Relaxed structures from a DFT study of the gas-phase ligand exchange MoOF4 + BCl3 → MoOClF3 + BCl2F

They can include metastable forms and fragments. Learned potentials proposed many of the starting structures.

An intermediate (1 B, 3 Cl, 4 F, 1 Mo and 1 O atoms, singlet), relaxed in ωB97X-D3(BJ):
10
pbc="F F F"
Mo 0.872 0.158 0.986
F -0.338 1.451 1.413
F 1.776 -1.025 -0.064
F 2.299 1.239 1.212
F -0.792 -0.79 0.187
O 0.798 -0.721 2.357
Cl -2.756 0.501 -1.106
B -1.159 -0.268 -1.211
Cl -0.939 -1.599 -2.366
Cl 0.238 1.054 -1.408
